- reaction Ta(Cp)* → Ta* + (Cp)* on Al-terminated Al3Ta(110): RPBE//rev-vdW-DF2 activation barrier relative to the adsorbed reactant 2.71 eV
- InGaZnO4 (P2/m), Au on Ga's site, Ga and Zn ordered in rows, charge +1, spin 1/2, about Cs symmetry, nucleus: O with 2 Zn at 2.00 Å, 1 Ga at 2.10 Å and 1 Au at 2.24 Å, with the most spin: r2SCAN on HSE06 geometries nuclear quadrupole coupling constant of ¹⁷O -9.11 MHz, local spin population from Voronoi analysis 0.463 electrons
- H$_{2}$O* + I* -> HI* + OH* on Al/Sc-terminated Al$_{3}$Sc (111): optB88-vdW//rev-vdW-DF2 (remark: not checked against measurements) reaction energy with each species adsorbed separately 0.59 eV
- amorphous SiO$_{2}$ with 4.1×10¹⁴ OH/cm², reaction O-H* + Hf(OtBu)4 → O-Hf(OtBu)3* + tBuOH (Hf(OtBu)4 = tetrakis(tert-butoxo)hafnium) at a full inhibitor layer of bis(dimethylamino)dimethylsilane (bound by SiMe2(NMe2)2 + H* → SiC4H12N* + C2H7N; 2.1 per nm²), less one molecule per cell,, A = 1.45 nm², P = 10 Pa: transition-state theory on optB88-vdW//r2SCAN+rVV10 (remark: not checked against measurements; crowded by its periodic images; one patch of a glass that a learned potential made; the reference layer relaxed to a lower form; the slab has a lower form; with estimated vibrations) Arrhenius activation energy of the surface reaction starting from the adsorbed state at 250 °C 0.54 eV, log10 of the rate constant from the adsorbed state in s⁻¹ at 250 °C 6.4